Computed values

## CrNi9In2 (P4/mmm, #123)
r²SCAN results
EFG Vzz (Cr): 0.16 ×10²¹ V/m²
asymmetry parameter of the electric field gradient at Cr: 0.00
Cr NQCC (absolute value): 0.574 MHz
Cr NQR frequency ν_NQR (highest line): 0.287 MHz
EFG Vzz (In): 0.27 ×10²¹ V/m²
asymmetry parameter of the electric field gradient at In: 0.00

## ZnAl2O4 spinel
r²SCAN results
EFG Vzz (Zn): 0.00 ×10²¹ V/m²
EFG Vzz (Al): -0.88 ×10²¹ V/m²
asymmetry parameter of the electric field gradient at Al: 0.00
Al NQCC (absolute value): 3.12 MHz
Al NQR frequency ν_NQR (highest line): 0.936 MHz
EFG Vzz (O): 1.57 ×10²¹ V/m²

## V10Mn (C2/m, #12)
r²SCAN results
EFG Vzz (Mn): -0.70 ×10²¹ V/m²
asymmetry parameter of the electric field gradient at Mn: 0.62
Mn NQCC (absolute value): 5.61 MHz
Mn NQR frequency ν_NQR (highest line): 1.58 MHz

## IrPdZnGa (P4mm, #99)
r²SCAN results
EFG Vzz (Pd): -2.19 ×10²¹ V/m²
asymmetry parameter of the electric field gradient at Pd: 0.00
Pd NQCC (absolute value): 34.9 MHz
Pd NQR frequency ν_NQR (highest line): 10.5 MHz
EFG Vzz (Zn): 1.12 ×10²¹ V/m²
asymmetry parameter of the electric field gradient at Zn: 0.00

## Cs2Li14Pb3O14 (Immm, #71)
r²SCAN results
EFG Vzz (Cs): -7.29 ×10²¹ V/m²
asymmetry parameter of the electric field gradient at Cs: 0.03
Cs NQCC (absolute value): 0.605 MHz
Cs NQR frequency ν_NQR (highest line): 0.130 MHz

## CaPuO2I (P21/m, #11)
r2SCAN+U results
EFG Vzz (Ca): 4.98 ×10²¹ V/m²
asymmetry parameter of the electric field gradient at Ca: 0.33
Ca NQCC (absolute value): 4.92 MHz
Ca NQR frequency ν_NQR (highest line): 1.04 MHz
EFG Vzz (I): -6.56 ×10²¹ V/m²
asymmetry parameter of the electric field gradient at I: 0.18

## Mg4NiSn (Immm, #71)
r²SCAN results
EFG Vzz (Ni): 1.92 ×10²¹ V/m²
asymmetry parameter of the electric field gradient at Ni: 0.92
Ni NQCC (absolute value): 7.51 MHz
Ni NQR frequency ν_NQR (highest line): 4.24 MHz
EFG Vzz (Sn): -5.35 ×10²¹ V/m²
asymmetry parameter of the electric field gradient at Sn: 0.96

## LaAgNb2O7 (I-4m2, #119)
r²SCAN results
EFG Vzz (Nb): -4.18 ×10²¹ V/m²
asymmetry parameter of the electric field gradient at Nb: 0.08
Nb NQCC (absolute value): 32.4 MHz
Nb NQR frequency ν_NQR (highest line): 5.39 MHz

## Y2Ru5InB2 (P4/mbm, #127)
r²SCAN results
EFG Vzz (B): 0.26 ×10²¹ V/m²
asymmetry parameter of the electric field gradient at B: 0.74
B NQCC (absolute value): 0.252 MHz
B NQR frequency ν_NQR (highest line): 0.137 MHz

## BaP2 (C2/m)
r2SCAN+rVV10 results
EFG Vzz (Ba): -5.47 ×10²¹ V/m²
asymmetry parameter of the electric field gradient at Ba: 0.13
Ba NQCC (absolute value): 31.2 MHz
Ba NQR frequency ν_NQR (highest line): 15.7 MHz

## Na2NpSbTe4 (P2/m, #10)
r2SCAN+rVV10 results
EFG Vzz (Sb): 3.80 ×10²¹ V/m²
asymmetry parameter of the electric field gradient at Sb: 0.61
Sb NQCC (absolute value): 49.8 MHz
Sb NQR frequency ν_NQR (highest line): 14.1 MHz

## SrAu5Ga (I-4m2, #119)
r²SCAN results
EFG Vzz (Sr): -1.51 ×10²¹ V/m²
asymmetry parameter of the electric field gradient at Sr: 0.00
Sr NQCC (absolute value): 11.2 MHz
Sr NQR frequency ν_NQR (highest line): 1.86 MHz
EFG Vzz (Ga): -4.10 ×10²¹ V/m²
asymmetry parameter of the electric field gradient at Ga: 0.00

## Li4Lu2O5 (Cmmm)
r²SCAN results
EFG Vzz (Lu): -6.74 ×10²¹ V/m²
asymmetry parameter of the electric field gradient at Lu: 0.94
Lu NQCC (absolute value): 569 MHz
Lu NQR frequency ν_NQR (highest line): 110 MHz

## BaCoAl6 (P4/mmm, #123)
r²SCAN results
EFG Vzz (Ba): 5.95 ×10²¹ V/m²
asymmetry parameter of the electric field gradient at Ba: 0.00
Ba NQCC (absolute value): 34.0 MHz
Ba NQR frequency ν_NQR (highest line): 17.0 MHz

## Nd3InC (Pm-3m)
r²SCAN results
EFG Vzz (In): 0.00 ×10²¹ V/m²
EFG Vzz (C): 0.00 ×10²¹ V/m²

## Sc3Zn3O (Fd-3m, #227)
r²SCAN results
EFG Vzz (Sc): -1.28 ×10²¹ V/m²
asymmetry parameter of the electric field gradient at Sc: 0.19
Sc NQCC (absolute value): 6.83 MHz
Sc NQR frequency ν_NQR (highest line): 1.46 MHz
EFG Vzz (O): -1.28 ×10²¹ V/m²
asymmetry parameter of the electric field gradient at O: 0.00

## Rb3LiCd2F9 (P-3m1, #164)
r²SCAN results
EFG Vzz (Li): -0.01 ×10²¹ V/m²
EFG Vzz (Cd): 0.67 ×10²¹ V/m²
asymmetry parameter of the electric field gradient at Cd: 0.00

## Hf4GeSe5 (C2/m, #12)
r²SCAN results
EFG Vzz (Ge): -0.93 ×10²¹ V/m²
asymmetry parameter of the electric field gradient at Ge: 0.69
Ge NQCC (absolute value): 4.40 MHz
Ge NQR frequency ν_NQR (highest line): 0.705 MHz

## Na2AuInI6 (R3, #146)
r2SCAN+rVV10 results
EFG Vzz (In): 1.40 ×10²¹ V/m²
asymmetry parameter of the electric field gradient at In: 0.00
In NQCC (absolute value): 26.2 MHz
In NQR frequency ν_NQR (highest line): 4.36 MHz

## Sr2Pd6BAs (R-3m, #166)
r²SCAN results
EFG Vzz (Sr): 0.07 ×10²¹ V/m²
asymmetry parameter of the electric field gradient at Sr: 0.00
Sr NQCC (absolute value): 0.537 MHz
Sr NQR frequency ν_NQR (highest line): 0.089 MHz
EFG Vzz (B): 0.15 ×10²¹ V/m²
asymmetry parameter of the electric field gradient at B: 0.00

## C6H6CoN8O4 (C2/c, #15)
r2SCAN+rVV10 results
EFG Vzz (Co): -16.2 ×10²¹ V/m²
asymmetry parameter of the electric field gradient at Co: 0.35
Co NQCC (absolute value): 165 MHz
Co NQR frequency ν_NQR (highest line): 34.8 MHz

## Y3Sc2Al3O12 (Ia-3d)
r²SCAN results
EFG Vzz (Y): -6.57 ×10²¹ V/m²
asymmetry parameter of the electric field gradient at Y: 0.17
EFG Vzz (Sc): -1.27 ×10²¹ V/m²
asymmetry parameter of the electric field gradient at Sc: 0.00
Sc NQCC (absolute value): 6.74 MHz
Sc NQR frequency ν_NQR (highest line): 1.44 MHz

## Fe7Al2 (P-3m1, #164)
r²SCAN results
EFG Vzz (Al): -0.04 ×10²¹ V/m²

## Ag2SnF8 (C2/m)
r²SCAN results
EFG Vzz (Ag): 19.6 ×10²¹ V/m²
asymmetry parameter of the electric field gradient at Ag: 0.33
EFG Vzz (Sn): 4.34 ×10²¹ V/m²
asymmetry parameter of the electric field gradient at Sn: 0.02